{"formula": "Al3BN4", "sg": "P-43m", "xc": "revPBE", "ΔE_mix vs. F-43m BN and F-43m AlN [meV atom⁻¹]": 218.8}